DFT results

crystal  system  theory  remark  d_min(O_ads-Al_surf) [Å]  shortest H-bond distance r(H···O), surface-donated [Å]
acetylacetone (enol) adsorbed on amorphous Al2O3 with 7.2 OH per nm²  coverage 0.90 per nm², intact  r²SCAN+rVV10  one small patch, and a learned potential made the glass; the surface is metastable, as it has a lower form  1.96  1.97